compound; symmetry; theory; DOS(E_F) (with SOC) [per eV per atom]
tetragonal SnPdBaSi2; #107; r²SCAN; 0.34